DD-r2SCANH run on oxammite (C₂H₁₀N₂O₅) finished: calculated smallest direct gap = 7.753 eV
HSE06+D3(BJ) run on monoclinic C₅F₂BrI₂N in P2₁/c, no. 14 finished: calculated smallest direct gap = 4.108 eV, hole mass (harmonic mean over directions) = 2.949 m_e
B3PW91 run on rhombohedral Na₂InBiI₆ in R3, no. 146 finished: calculated smallest direct gap = 2.672 eV
r2SCAN0 run on tetragonal ordered Ba₁.₅Ca₀.₅Ag₂SeTeF₂ in I4mm, no. 107, biaxially strained by +2.4% in the (001) plane, cell otherwise fixed finished: calculated smallest direct gap = 2.771 eV